DFT results

Compound & Space group & Case & Theory & Remark & Surface energy σ [J m-2] \\
\hline
CaNiSi2 (111) & No. 63 & no spin & r2SCAN & - & 1.27 \\
Ta2WAu2 (112) & No. 139 & - & r²SCAN+rVV10 & - & 2.48 \\
Ba2AuO3 (110) & No. 71 & another cut & r²SCAN+rVV10 & perhaps lowered by a distortion & 0.65 \\
Ba2AlNbO6 & P63/mmc & (10-10) surface & r2SCAN & - & 1.35 \\
Mg3HgTe4 (110) & No. 215 & - & r²SCAN+rVV10 & - & 0.41 \\
TlDy15O23(O2) & P1 & (-131) surface & r2SCAN & - & 1.05 \\
NaY2S3 & P-3m1 & (01-13) surface & PBEsol & - & 0.60 \\
TiO(NO3)2 & C2/c & (010) surface & r²SCAN+U+rVV10 & - & 0.16 \\
Mn2Fe3O2 (102) & No. 139 & - & r2SCAN & - & 1.86 \\
Sc7Ta8N16 (01-11) & No. 164 & - & r2SCAN & - & 2.26 \\
Ni2PtSi6 (132) & No. 71 & no spin & LDA & - & 1.29 \\
Na3RhAu2Sn3 (10-11) & No. 189 & - & r2SCAN & - & 0.65 \\
KCuS (101) & No. 62 & - & r2SCAN & - & 0.27 \\
CuI (150) & No. 63 & - & r²SCAN+rVV10 & - & 0.14 \\
CaTa2O4 (010) & No. 25 & - & r2SCAN & may be polar & 1.91 \\
CsCa3O (001) & No. 99 & - & r2SCAN & - & 0.09 \\
Cs2GeCl4 & Pnma & (101) surface & r²SCAN+rVV10 & - & 0.22 \\
NiCuGe2 & Pmma & (110) surface, no spin & r2SCAN & - & 1.08 \\
Sr2ErNbO6 (11-1) & No. 12 & - & r2SCAN & - & 1.17 \\
La31YCTe23 (021) & No. 1 & - & r²SCAN+rVV10 & - & 0.90 \\
TiNi2Rh (111) & No. 123 & - & r2SCAN & - & 2.43 \\
Y5Ni10Al2 (20-1) & No. 8 & no spin & r2SCAN & - & 1.59 \\
Ca8As2S5 (110) & No. 139 & - & r2SCAN & - & 0.55 \\
Fe3CoSi4 (0001) & No. 146 & - & r2SCAN & - & 2.28 \\